At the DFT (r2SCAN) level, the (010) surface of InBiTe (Pnma) (4.4 Å film) shows a surface energy of 0.38 J/m2.